r2SCAN+rVV10 gives FeCu3 (space group P4/mmm) (+2.4% biaxial strain in the (001) plane) a density of states within about 0.4 eV of the Fermi level of 0.736 states/eV per atom and a largest spin moment on one atom of 3.079 μB.

DFT-PBE predicts that Al4HfZrC5 (space group R3m) (-2% biaxial strain in the (0001) plane) has a density of states within about 0.4 eV of the Fermi level of 0.153 states/eV per atom.

DFT (LDA) gives Zr3TiN4 (space group Imma) a density of states within about 0.4 eV of the Fermi level of 0.389 states/eV per atom.

WC gives AuAg2Cu2In7 (space group P2) (-2% biaxial strain in the (001) plane) a density of states within about 0.4 eV of the Fermi level of 0.348 states/eV per atom.